DFT results

[RPBE//r²SCAN+rVV10] hydroxylated α-Al2O3(0001), with 15.3 bridging OH per nm², reaction OH* + aniline → NHPh* + H2O (surface group's replacement), 1.37 nm² cell (remark: not checked against measurements; the product isn't quite the equation's): reaction energy after desorption of the gaseous product, relative to the separated reactants = 2.41 eV, E_rxn with the gaseous product still adsorbed, relative to the separated reactants = 1.93 eV, energy of desorption of the gaseous product = 0.48 eV
[HSE06] a regular C-C bond with added 2 F near the interface of SiO2 on the polar faces of 4H-SiC (model 4), 1.1 Å into the 4H-SiC from interface 1, the Si face, (0001), of 4H-SiC against SiO2 (remark: one site in one model; the passivant doesn't stay bonded at the defect; not checked against measurements): binding energy (positive if bound) relative to 2 separate atoms of interstitial F 7.2 Å into the 4H-SiC (Fermi level at the CBM of 4H-SiC) = 4.89 eV
[optB86b-vdW] a stack of α-In2Se3-type In2S3 (fourfold side up), α-In2Se3-type In2S3 (fourfold side up) and α-In2Se3-type In2S3 (fourfold side down) (bottom to top) in AcBbA BaCcB CaAbC stacking, sites lettered from the bottom, anions in capitals (remark: not checked against measurements; rough, as the gap is nearly or fully closed): electrostatic potential offset of layer 2 relative to layer 1 (averaged over each layer's atoms, layers labelled from the bottom) = 1156.5 mV, electrostatic potential offset of layer 3 relative to layer 2 (averaged over each layer's atoms, layers labelled from the bottom) = -116.1 mV
[r²SCAN+rVV10] a-SiO2 (4.1 OH/nm²), C atom (bonded to 3 H and C; one of 3 alike) of intact adsorbed AlEt3, adsorption density 0.69 nm⁻² (remark: one small patch, and a learned potential made the glass; the surface is metastable, as it has a lower form; at best metastable, as a reacted form is lower): d_min(C–H) = 1.09 Å, longest C–H bond length = 1.10 Å, carbon–carbon bond length = 1.53 Å, Δz above the uppermost heavy atom of the adsorbate-free surface = 1.2 Å
[r²SCAN-D4//PBE0-D3(BJ)] the gas-phase reaction WO(OH)4 → WO(OH)3 + OH (remark: not checked against measurements): bond dissociation enthalpy, ΔH_298 = 404.3 kJ/mol
[HSE06 (partly with r²SCAN force constants) + T-matrix and Boltzmann transport] 4H-SiC (space group P63mc), Li_C center, 4H polytype, C k site, charge state +3, off-site Li resembling an interstitial-vacancy pair, free-carrier scattering neglected, directionally averaged (remark: the same calculation in r2SCAN missed its lab check on dopants that give free carriers; the defect's scattering is probably a little low; from a small supercell, whose images affect the defect strongly): κ_lat(300 K) at a defect concentration of 1×10¹⁷ cm⁻³ = 469 W/(m·K), k_L (300 K, defect conc. 1e18 cm⁻³) = 448 W/(m·K), lattice thermal conductivity κ_l (300 K, 1e19 defects/cm³) = 348 W/(m·K), lattice thermal conductivity (LTC) with 1 × 10^20 defects/cm^3 at T = 300 K = 175 W/(m·K)
[r²SCAN ΔSCF] bixbyite In2O3 (space group Ia-3), Zr on In's site next to interstitial O, charge +1, on the In site with 6 O at 2.13 to 2.23 Å, atom: O with 1 O at 1.48 Å, 1 Zr at 2.09 Å and 1 In at 2.13 Å, part of the defect (remark: such values missed their lab check): O 1s binding energy shift with respect to the pristine bulk = 2.62 eV, O 1s initial-state CLS vs. defect-free bulk = 2.18 eV, ΔE_B(O 1s) due to final-state effects (vs. the pristine host) = 0.44 eV
[CCSD(T)//ωB97X-D3(BJ)] the gas-phase reaction HfCpCl3 + SiH(NH2)3 → HfHCl3 + Si(NH2)3(cyclo[CHCHCHCHCH]), second reactant: a molecular model of a hydride on nitride; surface modeled: silicon nitride (remark: not checked against measurements): reaction enthalpy ΔH_r (298 K) = 196.6 kJ/mol
[RPBE//rev-vdW-DF2] reaction Mo((CH3)3CN)2Cl2(g) + 3/5 N2O(g) → Mo(s) + 8/5 CH3C(CH3)NH(g) + 8/5 CH3CN(g) + 3/10 O2(g) + 2 HCl(g) (remark: this method missed its lab check, putting depositions too far uphill): ΔE_rxn (electronic) = 3.11 eV, Δ_rG at 200 °C, p_i = 1 bar for every gas = -0.25 eV, Δ_rG at 300 °C, p_i = 1 bar for every gas = -0.87 eV, Δ_rG at 400 °C, p_i = 1 bar for every gas = -1.48 eV
[LAK + Landauer transport] [1-10] asymmetric tilt boundary Σ9(11 11 -1)/(-1-11) of fcc Cu (remark: the same calculation in r2SCAN missed its lab check): areal resistance = 0.240 fΩ m², mean reflection coefficient for electrons arriving from the (11 11 -1) grain = 23.4 %, mean reflection coefficient for electrons arriving from the (-1-11) grain = 19.7 %, Landauer conductance per unit area = 0.8969 ×10¹⁵ S/m²
[r²SCAN+rVV10] a single Ru adatom at an A step (with a square microfacet), with Ti in every third site of its edge, of Ru(0001) (remark: this method missed its lab check on metal adatoms; the adatom is metastable, as it's lower once it enters or rearranges the surface; the slab's magnetism may be an artefact; the added element's arrangement is assumed): E_ad at the lower side of the step edge (isolated-atom reference, negative = stable) = -6.416 eV
[r²SCAN+rVV10] freestanding ZnO thin film with (10-10) orientation and 6 cation layers derived from the wurtzite structure (P63mc), 2×1 cell, with 1 × (O replaced by 2 Cl) on each face per 34 Å² cell (remark: not checked against measurements; the k-mesh can miss a band edge): two-surface average ionization energy (IE) = 7.12 eV, electron affinity referenced to the mean vacuum level of the two surfaces = 5.61 eV, calculated energy band gap (counting any surface states) = 1.51 eV
[rev-vdW-DF2//r²SCAN+rVV10] acetylacetone (enol) adsorbed on bare β-Si3N4(0001), coverage 0.67 per nm², intact (remark: not checked against measurements; the surface is metastable, as it has a lower form; at best metastable, as a reacted form is lower in r2SCAN+rVV10): ΔE_ads (negative means binding) = -3.50 eV
[DD-r²SCAN] Si2N2O (space group Cmc21), Fe on Si's site, in its lowest form at each charge (remark: not checked against measurements): relaxation volume ΔV_rel of the -2 charge state, Fermi energy at the valence band edge = 15.6 Å^3, defect relaxation volume in charge state -2 at E_F = E_CBM = -4.7 Å^3
[DD-r²SCAN] InGaZnO4 (space group P2/m), Cr_Ga center, ordered cations, spin moment of 1 μB in the +2 charge state and 2 μB in the +1 charge state: mass-weighted displacement ΔQ between charge states +2 and +1 = 2.30 amu^½ Å, maximum displacement of any atom between the q = +2 and q = +1 geometries = 0.15 Å
[harmonic transition-state theory on RPBE//rev-vdW-DF2] the reaction SiI3CH3* → SiI2CH3* + I* on Si-terminated Mo3Si(110): 200 °C forward rate constant, log10(k/s⁻¹) = 12.1, 300 °C forward rate constant, log10(k/s⁻¹) = 12.2, 400 °C forward rate constant, log10(k/s⁻¹) = 12.2, log10 of the reverse rate constant in s⁻¹ at 300 °C, per site at unit coverages = 5.6, log10 of the probability of reaction per surface impingement from the gas at 300 °C = -1.3
[r²SCAN+rVV10] wurtzite AlN with 8.33% Sc on the cation sublattice, (0001) monodomain film, in-plane biaxial strain -1%, a single quasi-random Al44Sc4N48 configuration (remark: not checked against measurements): piezoelectric coefficient e33 = 1.52 C m⁻², piezoelectric coefficient e31 = -0.69 C m⁻², piezoelectric coefficient e15 = -0.37 C m⁻², thin-film piezoelectric stress constant e31,f (clamped) = -1.20 C m⁻²
[r2SCAN] w-AlN, N_Al center, overall spin moment 1 μB when the defect charge is -1, 2 μB when it is -2 (remark: such values missed their lab check): energy released on relaxing charge state -1 from the equilibrium geometry of charge state -2 to its own = 1.13 eV
[r2SCAN] Si-I, Rh_Si center, in the q = +1 charge state (remark: such values missed their lab check; one k-point can split like atoms by about 0.3 eV; the frozen core may make Si's shifts 10 to 20% too large): initial-state Si 2p core-level binding-energy shift relative to the perfect crystal, averaged over 4 atoms 2.3 Å from the defect center = 0.46 eV, initial-state Si 2p core-level binding-energy shift relative to the perfect crystal, averaged over 9 atoms 3.8 Å from the defect center = 0.28 eV, initial-state Si 2p core-level binding-energy shift relative to the perfect crystal, averaged over 2 atoms 3.9 Å from the defect center = 0.27 eV
[transition-state theory on r²SCAN+rVV10] clean TiN(100), (benzene)(1,3-cyclohexadiene)ruthenium adsorbed on a full inhibitor layer of acetic acid (bound by AcOH → C2H3O2* + ½ H2; 5.6 per nm²), A = 1.78 nm² per cell (remark: not checked against measurements; with estimated vibrations): log10 k_des (k_des in s⁻¹) for desorption of the intact molecule at 150 °C = 12.0
[ωB97M-V//ωB97X-D3(BJ)] the product complex of the gas-phase abstraction TaI5 + CH3 → TaI4 + CH3I, doublet (remark: not checked against measurements; strong spin-orbit coupling is left out): 298 K enthalpy referenced to the isolated reactants = -109.0 kJ/mol
[PBE0-D3(BJ)//ωB97X-D3(BJ)] gaseous ZnEt(OtBu), name: (tert-butoxo)(ethyl)zinc (remark: not checked against measurements; the ion is at best metastable): adiabatic electron affinity (AEA) = -0.08 eV, vertical detachment energy (VDE) of the anion = 0.82 eV
[transition-state theory on r²SCAN+rVV10] HfO2 in non-crystalline form, reaction Hf-O + H2O → Hf-OH + H-O of one molecule with one Hf-O bond, one 1.92 Å bond screened for low saddle-point and product energies, nearest neighbours 7 O for the attacked Hf and 2 Hf for the leaving O, whose bond angle is 113° (remark: not checked against measurements; a learned potential made the glass; other bonds change too; may be several orders of magnitude too high; the search is unsure in glasses with a metal; the attacked bond doesn't fully break; no tunnelling or back reaction): log10(k/s⁻¹) at 25 °C, with the molecule already next to the bond = 11.0, log10 per-bond rate (s⁻¹, equilibrated with 1 bar of gas, 25 °C) = 11.0
[HSE06 on r²SCAN geometries] amorphous In-Ga-Zn oxide (In:Ga:Zn = 1:1:2), Ga atom (bonded to 4 O at 1.81 to 1.89 Å), defect-free, quenched sample 5 (remark: such values missed their lab check; a learned potential made the glass): ⁷¹Ga NMR quadrupolar coupling parameter C_Q = -12.2 MHz